Crystal & Symmetry & Case & Theory & Remark & Defect formation energy [eV] \\
\hline
MgAl2SiO6 & P-3m1 & neutral Mg-on-Si antisite, 40-atom cell, from the pure elements & PBE+D3(BJ) & - & 2.29 \\
C49 TiSi2 & Cmcm & neutral B interstitial, 30-atom cell, Si-rich & PET-OMat-S (machine-learned potential) & - & 2.02 \\
InGa$_5$N$_6$ & P3m1 & neutral vacancy on the Ga sublattice (site 2 of 5), 36-atom cell, from the pure elements & DFT-PBEsol & - & 7.67 \\
InAl$_3$O$_6$ & Cm & neutral vacancy on the Al sublattice (site 1 of 3), 30-atom cell, from the pure elements & DFT-r2SCAN & doubtful: it includes the strain energy of another functional's geometry & 12.11 \\
Al$_3$N$_2$As & Imm2 & neutral vacancy on the As sublattice, 30-atom cell, from the pure elements & MACE-MPA-0 (machine-learned potential) & - & 1.93 \\
MgBe$_2$As$_2$ & P$\bar{3}$m1 & neutral Be antisite on the Mg site, 45-atom cell, from the pure elements & DFT (LDA) & - & 1.92 \\
PtPd$_2$Ni$_3$Si$_3$ & Amm2 & neutral Pt antisite on the Si site (next to 6 Ni, 2 Pd and 1 Pt), 36-atom cell, from the pure elements & MACE-MPA-0 (machine-learned potential) & - & 2.95 \\
MgZnO2 & R-3m & neutral Li interstitial, 28-atom cell, from the pure elements & DFT-PBEsol & - & 2.81 \\
MoTe$_4$Br & - & neutral vacancy on the Mo sublattice in a sheet, 36-atom cell, from the pure elements & DFT-PBE & doubtful: it includes the strain energy of another functional's geometry & 2.14 \\
Al4TeSeS2 & P3m1 & neutral Al vacancy (site 4 of 4), 32-atom cell, from the pure elements & PBE+D3(BJ) & - & 0.64 \\
Cd4SSe3 & P3m1 & neutral Cd vacancy (site 3 of 4), 32-atom cell, from the pure elements & vdW-DF-C09 & doubtful: it includes the strain energy of another functional's geometry & 3.29 \\
Ti$_2$SiGe & P2$_1$/m & neutral vacancy on the Ti sublattice (site 2 of 4), 32-atom cell, from the pure elements & DFT-r2SCAN & doubtful: it includes the strain energy of another functional's geometry & 3.14 \\
B1 TlCl & - & neutral interstitial Cu, 32-atom cell, Tl-rich & DFT-PBEsol & doubtful & 1.77 \\
ZrTi3Si4 & Cmc21 & neutral Zr vacancy, 32-atom cell, from the pure elements & r2SCAN+D3(BJ) & doubtful: it includes the strain energy of another functional's geometry & 3.97 \\
Ge4SnSiN8 & R3m & neutral H interstitial, 28-atom cell, from the pure elements & MACE-MPA-0 (machine-learned potential) & - & 0.73 \\
CdMg$_3$O$_4$ & Pm & neutral vacancy on the Cd sublattice, 32-atom cell, from the pure elements & MACE-MPA-0 (machine-learned potential) & - & 3.54 \\
Hg$_3$Zn$_3$Se$_3$Te$_2$S & P31m & neutral interstitial Hg, 36-atom cell, from the pure elements & r2SCAN+SOC & doubtful: it includes the strain energy of another functional's geometry & 1.76 \\
Ga$_2$PAs & Cm & neutral vacancy on the As sublattice (site 1 of 2), 32-atom cell, from the pure elements & DFT-PBE & - & 3.23 \\
zinc-blende ZnSe & F$\bar{4}$3m & neutral interstitial H, 32-atom cell, Zn-rich & DFT-PBEsol & - & 2.18 \\
chalcopyrite AgInSe$_2$ & - & neutral In antisite on the Ag site, 32-atom cell, from the pure elements & DFT-PBEsol & - & 0.71 \\
ScInAl$_2$N$_4$ & P2/m & neutral In antisite on the Al site (site 1 of 2), 32-atom cell, from the pure elements & PET-OMAD-S (machine-learned potential) & - & 3.80 \\
spinel CdAl$_2$O$_4$ & Fd$\bar{3}$m & neutral Al antisite on the Cd site, 28-atom cell, from the pure elements & MACE-MPA-0 (machine-learned potential) & - & -3.13 \\
Zr$_2$S$_3$Te & P3m1 & neutral vacancy on the S sublattice (site 1 of 3), 24-atom cell, from the pure elements & DFT (LDA) & doubtful: it includes the strain energy of another functional's geometry & 1.86 \\
ZnO & P4$_2$/mnm & neutral interstitial Li, under +3% of biaxial strain in the (001) plane, 32-atom cell, O-rich & PBE+D3 & doubtful: it includes the strain energy of another functional's geometry & -0.92 \\
InGa$_3$N$_4$ & P6$_3$mc & neutral interstitial Ga, 48-atom cell, from the pure elements & DFT-PBE & doubtful: it includes the strain energy of another functional's geometry & 7.43 \\
Ta$_2$NbC$_3$ & P$\bar{3}$m1 & neutral vacancy on the C sublattice (next to 6 Ta), 24-atom cell, from the pure elements & DFT-PBEsol & - & 0.69 \\
Al$_2$TeSe & - & neutral vacancy on the Te sublattice in a sheet, 36-atom cell, from the pure elements & MACE-MPA-0+D3(BJ) (machine-learned potential) & - & 1.78 \\
alpha-VSO$_5$ & - & neutral interstitial H, 28-atom cell, from the pure elements & DFT-PBEsol & - & -0.11 \\
Ga$_2$TeSe & P$\bar{6}$m2 & neutral Ga antisite on the Se site, 32-atom cell, from the pure elements & PBE+D3(BJ) & doubtful & 2.38 \\
Pt$_3$S$_2$Se$_4$ & P3m1 & neutral vacancy on the S sublattice (site 1 of 2), 36-atom cell, from the pure elements & optB88-vdW & - & 2.15 \\
In$_3$As$_2$Sb & P3m1 & neutral vacancy on the As sublattice (site 1 of 4), 36-atom cell, from the pure elements & DFT (LDA) & doubtful: it includes the strain energy of another functional's geometry & 2.61 \\
In2GaAl5N8 & P3m1 & neutral Al vacancy (site 5 of 5), 48-atom cell, from the pure elements & DFT-PBE & - & 8.37 \\